Calculated properties

1. Y3InSc2N6 (P-3m1): WC (remark: doubtful: it includes the strain energy of another functional's geometry) formation energy -1.80 eV per atom
2. B2PAs (P-4m2), +1.5% biaxial strain in the (100) plane: PET-OMat-S (machine-learned potential) volume 13.2 Å³ per atom
3. Sn2PbBaF8 (Imm2): DFT-PBEsol theoretical band gap 3.45 eV
4. ZnHfPtPd (F-43m): TM theoretical band gap 0.00 eV